DFT results

1. InGaZnO4 (R3m) with Tl on 11.1% of the In sites (1.4×10²¹ cm⁻³), crystal with Ga and Zn in separate layers, periodic array of neutral dopants, at the undoped r2SCAN lattice, no spin-orbit coupling: TASK on r2SCAN geometries (remark: not checked against measurements) conduction electron group velocity as a fraction of the undoped band's at the filling level for one electron per dopant atom, corrected for folding by the dopant superlattice 0.82, unfolded conduction-band spectral weight at the Fermi level expected for one electron per dopant 59 %, Tl-projected weight of the conduction band at the EF expected for one electron per dopant 30 %, wavefunction weight of the undoped conduction band on the replaced atom, at the nominal Fermi level for one electron per impurity atom 2.8 %
2. Hf0.5Zr0.5O2 (polar orthorhombic Pca2₁) doped with Co on 3.12% of the cation sublattice and charge-balanced by vacancies on 1.56% of O sites, cell and ions relaxed to zero stress, single Zr16Hf15CoO63 SQS cell: LDA (remark: not checked against measurements) unit-cell edge length a 5.188 angstrom, unit-cell parameter b 4.994 angstrom, lattice constant c 5.023 angstrom